Q: What does r2SCAN+rVV10 give for the ligand transfer F* + SiCl2(CH3)2 → Cl* + SiFCl(CH3)2, which hands Cl to a top Zn atom (originally bonded to 4 F and 1 O) on fluorinated hexagonal wurtzite (P6_3mc) ZnO(10-10) with 11.9 F/nm² (A = 1.34 nm² per surface cell) (remark: this method missed its lab check on barriers; a higher saddle may lie on the way; the surface is metastable, as it has a lower form)?
A: The activation energy Ea, referenced to the adsorbed state is 0.60 eV, the saddle-point energy relative to the separated reactants is -0.08 eV, the ETS − E_products(ads) is 1.41 eV and the overall activation energy with desorption included, taken as the largest climb from any state to a later one is 0.60 eV.

Task: estimate the r2SCAN+rVV10 result for one HF molecule in organosilicate glass (SiCOH) with CH3/Si = 1/3 (Si30C10O55H30 model) (diffusion bottleneck in a single cell, its center 2.5 Å from the closest atom of the guest-free glass, closest contact d(H–O) = 2.26 Å) (remark: not checked against measurements; the glass is a bond-switching model; a lower path may be missing).
Answer: ETS − E_gas for permeation (TS: highest point of the easiest path through the glass, gas: free-gas reference state) -0.27 eV, diffusion barrier (highest point on the lowest-barrier path through the glass, relative to the lowest-energy site) 0.28 eV and ZPE correction to the activation energy of permeation 0.04 eV

Task: estimate the DD-RSH-CAM + a hydrogenic model with r2SCAN's band mass result for Li in an interstitial position (Li_{i}) in 4H-silicon carbide (P63mc) (remark: a lower state may be missing; this method missed its lab check).
Answer: donor level (0/+) above Ev 3.29 eV and donor ionization energy (0/+) 0.05 eV

Task: estimate the ωB97M-V without VV10//ωB97X-D3(BJ) result for gaseous MoCp(CO)2(NO) (name: dicarbonyl(cyclopentadienyl)(nitrosyl)molybdenum) (remark: not checked against measurements).
Answer: average static electronic dipole polarizability 20.5 Å³

Task: estimate the r2SCAN ΔSCF on r2SCAN+rVV10 geometries result for an F atom (bonded to N; one of 3 alike) of intact adsorbed NF3 on Ru(0001) (clean surface) (surface coverage 0.99 nm⁻²) (remark: its lab check passed, but had no case like this; at best metastable, as a reacted form is lower).
Answer: BE(F 1s) relative to the Fermi edge with single-line experimental calibration 685.50 eV

Q: What does HSE06 on r2SCAN geometries give for an O atom (neighbours Ga at 1.86 Å (which has 4 O), Zn at 2.05 Å (5 O), Ga at 2.06 Å (3 O), In at 2.36 Å (5 O); 2.63 Å from the defect) at an O vacancy (charge 0; the missing O was bonded to 2 In, 1 Ga and 1 Zn; nearest metals Ga at 1.5 Å, Zn at 2.2 Å, In at 2.3 Å, In at 2.8 Å and Ga at 3.3 Å) in a-InGaZnO4 cooled at a rate of 270 × 10¹² K/s (remark: such values missed their lab check; a learned potential made the glass)?
A: The oxygen-17 quadrupolar coupling C_Q is 2.77 MHz and the quadrupole asymmetry parameter η is 0.64.

Task: estimate the binary-encounter-Bethe (BEB) theory on Hartree-Fock orbitals with an ωB97M-V threshold result for gaseous InH2(NiPr2) (name: (diisopropylamido)dihydridoindium) (remark: not checked against measurements).
Answer: ionization rate constant Kiz for Maxwellian electrons at Te = 2 eV 7.4e-16 m³/s, ionization rate constant Kiz for Maxwellian electrons at Te = 3 eV 4.9e-15 m³/s, ionization rate constant Kiz for Maxwellian electrons at Te = 5 eV 3e-14 m³/s and ionization rate constant Kiz for Maxwellian electrons at Te = 10 eV 1.5e-13 m³/s

Q: What does PBEsol on HSE06 geometries give for a complex of a Zn substitutional and a Ge substitutional (Zn_{Si}–Ge_{Si}) in diamond cubic silicon (charge -1, spin 1/2, about Cs symmetry, nucleus: Si with 4 Si at 2.35 to 2.36 Å, 5.95 Å from the atom with the most spin, mean of 2 alike) (remark: sensitive to the k-mesh; the isotropic part lacks core polarization)?
A: The isotropic part of the ²⁹Si hyperfine tensor is -10.4 MHz and the axial component b of the ²⁹Si hyperfine tensor (A∥ = a + 2b) is -3.82 MHz.

Task: estimate the HSE06-D3(BJ) on r2SCAN+rVV10 geometries result for one Ne atom on free-standing monolayer 1H-MoS2 with one Mo vacancy (at the penetration transition state).
Answer: computed E_gap(Γ) for a sheet supercell of 80 atoms 0.85 eV

Q: What does ωB97M-V//ωB97X-D3(BJ) give for removal of one neutral oxygen atom from gaseous COBr2⁻ to leave CBr2⁻ (remark: not checked against measurements)?
A: The dissociation energy at 0 K is 7.30 eV.

Task: estimate the RPBE on rescaled r2SCAN geometries result for cleavage along the (0001) plane of tungsten carbide (P-6m2) (WC-type structure, with a stepped cut in a cell of 5.82 × 5.82 Å at 60°) (remark: not checked against measurements).
Answer: Griffith work of fracture after relaxation (both fracture surfaces together, lowest-energy structure identified by r2SCAN) 6.55 J m⁻²

Task: estimate the r2SCAN on r2SCAN+rVV10 geometries result for a surface Ru atom (bonded to 6 Al and 4 Ru, and to N of the adsorbate; 0.1 Å above the adsorbate-free surface's top heavy atom) beside intact adsorbed aniline on bare RuAl(110) (coverage 1.00 per nm²).
Answer: Ru Bader charge (ground state) -1.52 e and Ru Bader charge (core-hole state, incl. hole charge) -1.40 e

Q: What does DFT-PBEsol give for Sc,F-codoped polar orthorhombic ZrO2 (Pca2₁) with Sc on 6.25% of cation sites and F on 3.12% of anion sites (cell relaxed to zero stress, single Zr30Sc2O62F2 SQS, lowest-energy polarization inversion path found with no imposed uniformity, 32 f.u.) (remark: not checked against measurements)?
A: The polarization switching barrier is 45.3 meV per formula unit.

Q: What does B2GP-PLYP-D3(BJ)//ωB97X-D3(BJ) give for e + AsHBr2 → Br + AsHBr+ + 2e (dissociative ionization, gas phase) (remark: not checked against measurements)?
A: The minimum energy thermochemically required for the reaction at 0 K is 11.27 eV.

Q: What does harmonic transition-state theory on rev-vdW-DF2 give for the fragmentation of surface-bound Mo((CH3)3CN)2 into the adsorbates Mo((CH3)3CN) and (CH3)3CN on the molybdenum (111) face (remark: this method missed its lab check on barriers)?
A: The log10 of the rate constant of the forward reaction in s⁻¹ at 200 °C is 0.0, the log10 of the rate constant of the forward reaction in s⁻¹ at 300 °C is 2.2, the log10 of the rate constant of the forward reaction in s⁻¹ at 400 °C is 3.8 and the base-10 logarithm of the per-site reverse rate constant in s⁻¹ at 300 °C and unit coverages is 7.5.

Q: What does r2SCAN+rVV10 give for the etch step (*N)2SiF2 + H2(g) → (*N)SiHF2 + *NH (H2 breaking the Si-N back bond; once the site has reacted with 1 HF; the site also has a dative bond to *NH2) on Si3N4(0001) (β phase) covered by NH2 at 6.0 per nm² and NH at 6.0 per nm² (A = 1.50 nm² per surface cell) (remark: this method missed its lab check on barriers; other bonds change too)?
A: The reverse barrier is 1.62 eV.